First-principles data

aluminum nitride (AlN), Hf–O defect pair (Hf_Al–O_N), charge +1, spin 1/2, about C1 symmetry, nucleus: Al with 4 N at 1.88 to 1.90 Å, 5.32 Å from the atom with the most spin by r2SCAN on HSE06 geometries -> quadrupole coupling eQVzz/h of ²⁷Al 1.73 MHz, net spin on the atom (in its Voronoi cell) 0.011 electrons
theta-aluminium oxide (space group C2/m), Ga–Si defect pair (Ga_Al–Si_Al), charge 0, spin 1/2, on the Al site with 4 O at a mean 1.77 Å and the Al site with 4 O at a mean 1.77 Å, about C1 symmetry, nucleus: Al with 6 O at 1.80 to 2.02 Å, 3.28 Å from the atom with the most spin by PBEsol on HSE06 geometries (remark: this charge is never the stable one) -> quadrupole coupling eQVzz/h of ²⁷Al -6.42 MHz, net spin on the atom (in its Voronoi cell) 0.016 electrons